Crystal	Symmetry	System	Theory	Result	measured
orthorhombic thallium dysprosium telluride (TlDy₃Te₂)	#71	temperature: 300	Boltzmann equation in the hybrid HSE06	mean relative phonon linewidth at 300 K (BTE, HSE06) 0.72 %; ratio of coherences' conductivity κC to total lattice thermal conductivity at 300 K (Boltzmann equation, HSE06) 1.57 %	-
tetragonal zinc tin antimonide	#122	-	r²SCAN	density 5.63 g/cm^3; energy relative to the most stable decomposition products -38 meV/atom; cohesive energy 2.57 eV atom⁻¹	density = 5.752 g/cm³ (chalcopyrite, X-ray)
GdVO4	I41/amd	-	r2SCAN with the gap of HSE06, with independent particles	thin-film extinction coefficient (k) at λ = 193 nm 0.86; film refractive index at 193 nm 2.33	-
tetragonal silver zinc gallium telluride (AgZnGaTe₃)	#81	-	r2SCAN+rVV10	modulus of rigidity 20 GPa; elastic modulus 52 GPa	-
cubic lanthanum bismuth oxide (La₃BiO)	#221	-	r2SCAN+rVV10	bulk elastic modulus 77 GPa	-
orthorhombic zinc titanium nitride (ZnTi₆N₄)	#63	-	r²SCAN	density 5.49 g/cm^3; energy relative to the most stable decomposition products 25 meV/atom; cohesive energy 5.96 eV atom⁻¹; density of states at the Fermi energy 0.46 per eV per atom	-
tetragonal ordered CdTe₀.₅Se₀.₂₅S₀.₂₅	#82	-	G0W0 from r2SCAN (with r2SCAN's spin-orbit coupling added)	theoretical direct bandgap Eg,dir (G0W0 with SOC) 1.59 eV; theoretical G₀W₀+SOC gap difference Eg(direct) − Eg(fundamental) 0.00 eV	-
cubic Pd-Au compound PdAu₇	#225	-	r²SCAN	twice the first moment of the Eliashberg function α²F(ω) in r2SCAN 19 meV²; Allen-Dynes logarithmic average frequency ωln calculated with the r2SCAN functional 9.3 meV	-
Cu2SnTe3	Imm2	(010) surface	r2SCAN+rVV10	surface energy γ 0.44 J/m²	-
trigonal rubidium thallium oxide (Rb₂Tl₄O₇)	#162	(213̄0) surface plane	r2SCAN+rVV10	ionization potential 5.45 eV	-
tetragonal yttrium magnesium germanide (Y₂MgGe₂)	#127	-	r²SCAN	r2SCAN λ⟨ω²⟩ with spin-orbit correction where applied 74 meV²; electron-phonon-coupling-weighted log-average phonon energy 18.3 meV	-
Ca5MnO6	C2/m	temperature: 300	r²SCAN	four-phonon scattering fraction for heat-carrying modes at 300 K from the Boltzmann transport equation with r2SCAN 19.8 %; cutoff MFP giving half of the total lattice thermal conductivity at 300 K by the BTE with the r2SCAN meta-GGA 31.7 nm	-
monoclinic zirconium tantalum carbide (Zr₂Ta₂C₃)	#12	-	r²SCAN	density 10.09 g/cm^3; energy relative to the most stable decomposition products 7 meV/atom; density of states at the Fermi energy 0.29 per eV per atom	-
rhombohedral yttrium iridium oxide (Y₆IrO₁₂)	#148	-	r²SCAN	volume 13.5 Å3/atom	-
orthorhombic calcium cerium oxide (Ca₂CeO₄)	#55	-	TASK	theoretical offset of the lowest direct gap above the band gap from the TASK meta-GGA 0.04 eV	-
orthorhombic zinc tantalate	-	-	HSE06	theoretical minimum direct band gap 4.78 eV; theoretical electronic band gap Eg with SOC included 4.67 eV; density 8.50 g/cm^3; energy relative to the most stable decomposition products -5 meV/atom	band gap = 4.36 eV
Y4CdGa3	Imm2	-	r²SCAN	magnetic moment 0.12 μ_B/atom	-
orthorhombic indium aluminum nitride (InAl₂N₃)	#36	-	DD-RSH-CAM with spin-orbit coupling	theoretical bandgap 4.05 eV	-
orthorhombic barium manganese selenide (BaMnSe₂)	#62	-	time-dependent r2SCAN	TDDFT principal electron energy-loss peak position 23.0 eV	-
hexagonal Ta-Rh-Ga compound TaRhGa	#189	-	the Boltzmann equation for a metal (r2SCAN, scaled by Ziman's formula, with PBEsol's spin-orbit correction)	phonon-limited resistivity at 77 K from the Ziman formula (r2SCAN, including any spin-orbit correction) 14.63 μΩ cm	-
ilmenite-type zinc metagermanate	#148	temperature: 300, carriers: electrons, doping: 19	AMSET in r2SCAN with spin-orbit coupling	n-type carrier mobility at 300 K computed with AMSET 220 cm² V⁻¹ s⁻¹; Seebeck coefficient calculated with AMSET at 300 K and an electron concentration of 10¹⁹ cm⁻³ -110 μV K⁻¹; maximum n-type power factor at 300 K (AMSET) 3.3 μW/(cm K²)	-
hexagonal antiperovskite Ba₃SbN	#194	-	r2SCAN+rVV10	maximum directional lattice thermal conductivity at 300 K from the Boltzmann transport equation with r2SCAN 2.67 W/m-K	-
HfTi4Se10	P-3m1	-	r2SCAN+D4	E_f -1.34 eV atom⁻¹	-
tetragonal AgCuZnSnTe₄	#82	-	HSE06	theoretical minimum direct band gap 0.63 eV	-